Formula & Symmetry & Case & Theory & Result \\
\hline
AuCuSn$_2$ & #164 & uniaxial strain ∥ [1-100]: +1.5% & PET-OMAD-S (machine-learned potential) & elastic strain energy 0.837 meV atom⁻¹; uniaxial normal stress (compression negative) 0.889 GPa \\
In3NP2 & Pm & -0.8% biaxial strain in the (001) plane & PET-OMat-S (machine-learned potential) & elastic strain energy 1.388 meV atom⁻¹; average in-plane normal stress (+ tensile, − compressive) -1.223 GPa \\
ordered Si$_{0.5}$Ge$_{0.5}$ & #166 & uniaxial strain ∥ [11-20]: +2% & PET-OMat-S (machine-learned potential) & elastic strain energy 3.467 meV atom⁻¹; uniaxial normal stress (compression negative) 2.521 GPa \\
tin monoselenide & - & sheet, biaxial strain ε$_∥$ = +1.5% & LDA & elastic strain energy 4.112 meV atom⁻¹; mean in-plane 2D stress (positive = tensile) 0.940 N/m \\
TaRuIrCo & #47 & uniaxial strain ∥ [010]: +3.6% & PET-OMat-S (machine-learned potential) & elastic strain energy 13.08 meV atom⁻¹; uniaxial normal stress (compression negative) 8.117 GPa \\
LiGeTaO$_5$ & #15 & uniaxial strain ∥ [010]: -1.2% & PET-OMat-S (machine-learned potential) & elastic strain energy 0.867 meV atom⁻¹; uniaxial normal stress (compression negative) -1.800 GPa \\
calcium copper oxychloride & #139 & -2.4% (001) biaxial strain & PET-OMAD-S (machine-learned potential) & elastic strain energy 12.14 meV atom⁻¹; average in-plane normal stress (+ tensile, − compressive) -5.690 GPa \\
hexagonal lithium peroxide & #194 & uniaxial ε_[11-20] = +1.6%, ε$_⊥$ = 0 & GGA-PBE & elastic strain energy 0.748 meV atom⁻¹; uniaxial normal stress (compression negative) 2.487 GPa \\